Crystal & Case & Theory & Remark & Result \\
\hline
Si(100)(2×1)-H, one H atop each dimer atom & etch step (*Si)2(*SiH)SiH + CF2(g) → (*Si)(*SiH)SiH-CF2-*Si (CF2 inserting into the Si-Si back bond), 1.18 nm² cell & ωB97M-V//r2SCAN+rVV10 & not checked against measurements & ΔE$_{ads}$ before reaction (negative if bound) -0.22 eV; reaction energy referenced to the separated reactants -1.68 eV \\
alpha-cristobalite SiO$_{2}$ (101) surface, single silanol coverage 4.9 /nm² & reaction O-Si(nPr)Cl2* + H2O → O-SiCl2(OH)* + C3H8 (co-reactant's ligand exchange; following O-H* + Si(nPr)Cl3 → O-Si(nPr)Cl2* + HCl; the grafted Si is bonded to one O of the surface), 1.63 nm² cell & ωB97M-V//r2SCAN+rVV10 with a CCSD(T) cluster correction & not checked against measurements & adsorption energy of the reactant before it reacts (negative values mean binding) -0.67 eV; energy of reaction between isolated reactants and isolated products -0.92 eV; reaction energy to the adsorbed product state, referenced to the separated reactants, before desorption -1.20 eV; desorption energy of the gas-phase product 0.28 eV \\